First-principles data

compound  space group  system  functional  remark  result
monoclinic ZrO2  P21/c  Al on Zr's site next to C on O's site, charge +3, on the O site with 3 Zr at 2.05 to 2.16 Å, atom: C with 2 O at 1.27 to 1.32 Å and 1 Al at 1.94 Å, part of the defect  r2SCAN ΔSCF  such values missed their lab check  C 1s BE shift due to initial-state effects, relative to the C_i defect at q = +4 -3.31 eV
HfO2(-111) (monoclinic, hydroxylated, 2.3 terminal OH nm⁻² + 2.3 bridging OH nm⁻²)  -  C atom (in C3NiO3; bonded to O and Ni, and to Hf of the surface) of the adsorbed product of the step Ni(CO)4 → Ni(CO)3* + CO, θ = 0.76 nm⁻²  r2SCAN ΔSCF on r2SCAN+rVV10 geometries  not checked against measurements; the product may have lower forms  initial-state term of the C 1s core-level binding-energy shift relative to C with O and Ni neighbours in gaseous Ni(CO)4 -0.32 eV
(111) surface of TiN with a full oxygen overlayer where the next nitrogen layer would lie and hydrogen on every third oxygen atom  -  C atom (in a molecule with no bond to the surface; bonded to 3 H and O) of intact adsorbed MeOH, θ = 1.08 nm⁻²  r2SCAN ΔSCF on r2SCAN+rVV10 geometries  not checked against measurements; an idealized termination  initial-state part of the C 1s shift (relative to C bonded to 3 H and O in gaseous MeOH, after adding the adsorbate-free surface's work function) -0.06 eV
Cu(100) (clean surface)  -  C atom (bonded to 3 H and C; one of 2 alike) of intact adsorbed iPrOH, θ = 0.99 nm⁻²  r2SCAN ΔSCF on r2SCAN+rVV10 geometries  not checked against measurements  initial-state part of the C 1s shift (relative to C bonded to 3 H and C in gaseous iPrOH, a mean over 2 such atoms, after adding the adsorbate-free surface's work function) 1.34 eV
bare Ge(100), with buckled dimers (p(2×2))  -  C atom (bonded to H, N and C; C-N 1.34 Å, C-C 1.41 Å) of intact adsorbed pyrrole, coverage 0.78 per nm²  r2SCAN ΔSCF on r2SCAN+rVV10 geometries  not checked against measurements  initial-state part of the C 1s shift (relative to C bonded to H, N and C in gaseous pyrrole) 2.13 eV
α-cristobalite SiO2(101) with 4.9 single silanols per nm²  -  C atom (in C5H5FeO3; bonded to H, 2 C and Fe; one of 3 alike) of the adsorbed product of the step O-Fe(C5H5)* + O3 → O-Fe(C5H5O3)* (earlier: FeCp2 binds at O-H and loses Cp as CpH), coverage 0.61 per nm²  r2SCAN ΔSCF on r2SCAN+rVV10 geometries  not checked against measurements; the product may have lower forms  initial-state part of the C 1s shift (relative to C bonded to H, 2 C and Fe in gaseous FeCp2) 0.80 eV
bare hexagonal La2O3(0001)  -  C atom (in C5H7O2; bonded to O and 2 C; one of 2 alike) of reacted acetylacetone (enol) (split into C5H7O2 (on La) and H (on O)), coverage 0.83 per nm²  r2SCAN ΔSCF on r2SCAN+rVV10 geometries  not checked against measurements; other products may be lower  initial-state part of the C 1s shift (relative to C bonded to O and 2 C in gaseous Hacac, C-O 1.25 Å, C-C 1.43 to 1.50 Å) 0.24 eV
(111) surface of iridium with 25% of its fcc hollows occupied by oxygen in a 2×2 superstructure  -  C atom (bonded to 3 H and C; one of 3 alike) of intact adsorbed tBuOH, θ = 0.98 nm⁻²  r2SCAN ΔSCF on r2SCAN+rVV10 geometries  not checked against measurements  initial-state part of the C 1s shift (relative to C bonded to 3 H and C in gaseous tBuOH, after adding the adsorbate-free surface's work function) 1.22 eV
sapphire (Al2O3)  -  C_{O}-La_{Al} complex, charge 0, atom: C with 1 O at 1.71 Å, 3 Al at 1.90 to 1.98 Å and 1 La at 2.19 Å, part of the defect  r2SCAN ΔSCF  such values missed their lab check  initial-state component of the C 1s XPS chemical shift, referenced to carbon substituting for aluminum in the +1 charge state -8.60 eV
Al(111) (clean surface)  -  C atom (bonded to 3 H and Si; one of 2 alike) of intact adsorbed SiMe2(NMe2)2, θ = 0.91 nm⁻²  r2SCAN ΔSCF on r2SCAN+rVV10 geometries  not checked against measurements  initial-state part of the C 1s shift (relative to C bonded to 3 H and Si in gaseous SiMe2(NMe2)2, after adding the adsorbate-free surface's work function) 1.35 eV
Rh(111) (clean surface)  -  C atom (in C8H13Pt; bonded to 3 C and Pt) of the adsorbed product of the step Pt(MeCp)Me3 → Pt(MeCp)Me2* + Me*, θ = 1.01 nm⁻²  r2SCAN ΔSCF on r2SCAN+rVV10 geometries  not checked against measurements; the product may have lower forms  initial-state part of the C 1s shift (relative to C bonded to 3 C and Pt in gaseous Pt(MeCp)Me3, after adding the adsorbate-free surface's work function) 1.34 eV
bare β-Si3N4(10-10)  -  C atom (bonded to 2 H, C and O) of intact adsorbed EtOH, coverage 0.76 per nm²  r2SCAN ΔSCF on r2SCAN+rVV10 geometries  not checked against measurements; a bond of the surface opens  initial-state part of the C 1s shift (relative to C bonded to 2 H, O and C in gaseous EtOH) 2.86 eV